Calculated properties

Sc5Si2Te in Fmmm, neutral antisite Te on the Sc sublattice (9-fold site), 32 atoms per supercell, pure elements as reference by HSE06 (remark: doubtful: it includes the strain energy of another functional's geometry) -> formation energy E_f 0.38 eV
AlCo3Sc2, slab model of the (10-10) surface, ~9 Å thick, indexed on the ordered crystal's axes, outermost Co replaced by Fe by HSE12s -> net magnetization 0.76 μB per atom
(1 1 0)-oriented AlCuFeTi surface in F-43m, 16.6-Å-thick slab by LDA -> average DOS within approximately ±0.2 eV of the Fermi level 0.840 states/eV per atom
(1 0 1)-oriented YB2C2 surface in I4/mcm, 6.4-Å-thick slab by WC -> calculated energy band gap 0.00 eV [experiment: bulk YB2C2 (phase not stated): band gap 0 eV (a metal, no gap)]